Simulation summary

When ScCu2 (space group I4/mmm) (biaxial ε_∥ = +1.6%, (001) plane) is calculated with PET-MAD-S 1.6 (machine-learned potential), the min. optical phonon freq. at Γ (imag. as negative) is 147.9 cm-1. When WMoRu2Co4 (space group Amm2) is calculated with PET-OMat-S (machine-learned potential), the min. optical phonon freq. at Γ (imag. as negative) is 112.1 cm-1. We ran PET-OMAD-S (machine-learned potential) on NbRuAgAl (space group F-43m) and found that its min. optical phonon freq. at Γ (imag. as negative) is 98.72 cm-1. We ran LDA on dicobalt phosphide (space group Fm-3m) (biaxial ε_∥ = +2.25%, (001) plane) and found that its min. optical phonon freq. at Γ (imag. as negative) is 290.7 cm-1. When trilithium arsenide (space group P6/mmm) is calculated with LDA, the min. optical phonon freq. at Γ (imag. as negative) is 31.29 cm-1. We ran PBE on a nanosheet of WMoTe4 and found that its min. optical phonon freq. at Γ (imag. as negative) is 71.81 cm-1. We ran PBEsol on a nanosheet of WPCl (+1% in-plane biaxial strain) and found that its min. optical phonon freq. at Γ (imag. as negative) is 218.5 cm-1. When Pd2Pt3 (space group I4/mmm) is calculated with SevenNet-0 (machine-learned potential), the min. optical phonon freq. at Γ (imag. as negative) is 52.11 cm-1.